DFT results

* C14H14Cl2HgN2O (space group P-1), pressure: 3 GPa: PBEsol+D3(BJ) me* 2.30 m₀
* TaSn2Pt2Te10 (space group C2/m): r2SCAN+D3(BJ) formation energy per atom -0.25 eV/atom
* Pu2Rh2In (space group P4/mbm): PBEsol+D3(BJ) net magnetic moment μ 1.93 μ_B/atom
* LiAgAuTaTe4 (space group P222): LDA theoretical lowest direct band-gap energy E_dir 1.056 eV